Simulation summary

Q: What does PBE give for alpha-HfNBr?
A: The theoretical density is 6.22 g/cm^3, the energy above the lowest-energy combination of other phases is -143 meV atom⁻¹ and the energy of cohesion is 6.01 eV/atom.

Q: What does r2SCAN give for YbNiBiF (space group P4/nmm) (remark: the magnetic order is undecided)?
A: The total magnetic moment per atom is 0.21 μ_B/atom.